Computed values

At the harmonic transition-state theory on RPBE//rev-vdW-DF2 level, H loss from cyclo[C(CH3)CH2CH2CH2CH]* to the surface, giving cyclo[C(CH3)CH2CH2CHCH]* + H*, on Ru(0001) (remark: the reactant is unbound in this method, so this means little) shows a log10 of the forward rate constant in s⁻¹ (200 °C) of 11.1, a log10 of the forward rate constant in s⁻¹ (300 °C) of 11.5 and a log10 of the forward rate constant in s⁻¹ (400 °C) of 11.8.
According to harmonic transition-state theory on RPBE//rev-vdW-DF2, the reaction CCHCHCHCC* → CCCHCHCC* + H* on Mo(111) has a log10 of the forward rate constant in s⁻¹ (200 °C) of 7.0, a log10 of the forward rate constant in s⁻¹ (300 °C) of 8.1, a log10 of the forward rate constant in s⁻¹ (400 °C) of 8.9 and a log10 of the backward rate constant in s⁻¹ (300 °C, per site at unit coverages) of 2.7.